| formula | space group | theory | result |
|---|---|---|---|
| La2Ir2Al | C2/c | DFT-r2SCAN | average QTAIM charge of La 1.39 e; average QTAIM charge of Ir -2.05 e; average QTAIM charge of Al 1.32 e |
| IrIn2Ga | I41/amd | DFT-r2SCAN | average QTAIM charge of Ir -1.46 e; average QTAIM charge of In 0.55 e; average QTAIM charge of Ga 0.36 e |
| Ba6YCu3O11 | Cm | DFT-r2SCAN | average QTAIM charge of Ba 1.53 e; average QTAIM charge of Y 2.14 e; average QTAIM charge of Cu 0.97 e; average QTAIM charge of O -1.29 e |
| SrPd3Sb2 | C2/m | DFT-r2SCAN | average QTAIM charge of Sr 1.42 e; average QTAIM charge of Pd -0.46 e; average QTAIM charge of Sb -0.02 e |
| V6C5 | P3112 | DFT-r2SCAN | average QTAIM charge of V 1.43 e; average QTAIM charge of C -1.72 e |
| Cs3HgMn2Br9 | R3m | r2SCAN+U+rVV10 | average QTAIM charge of Cs 0.87 e; average QTAIM charge of Hg 0.76 e; average QTAIM charge of Mn 1.35 e; average QTAIM charge of Br -0.67 e |
| TlPaOS2 | P4/mmm | DFT-r2SCAN | average QTAIM charge of Tl 0.65 e; average QTAIM charge of Pa 2.65 e; average QTAIM charge of O -1.16 e; average QTAIM charge of S -1.07 e |
| La7Nb3W4O30 | P-1 | DFT-r2SCAN | average QTAIM charge of La 2.25 e; average QTAIM charge of Nb 2.81 e; average QTAIM charge of W 3.08 e; average QTAIM charge of O -1.22 e |
| C20H36Sn2 | P-1 | r2SCAN+rVV10 | average QTAIM charge of Sn 1.58 e; average QTAIM charge of C -0.19 e; average QTAIM charge of H 0.02 e |
| Ba3NiGe2O8 | P-3m1 | r2SCAN+U | average QTAIM charge of Ba 1.60 e; average QTAIM charge of Ni 1.40 e; average QTAIM charge of Ge 2.38 e; average QTAIM charge of O -1.37 e |
| Li4CeCu3F12 | Im-3 | r2SCAN+U | average QTAIM charge of Li 0.91 e; average QTAIM charge of Ce 2.36 e; average QTAIM charge of Cu 1.21 e; average QTAIM charge of F -0.80 e |
| Zr2Rh | Pnma | DFT-r2SCAN | average QTAIM charge of Zr 1.29 e; average QTAIM charge of Rh -2.58 e |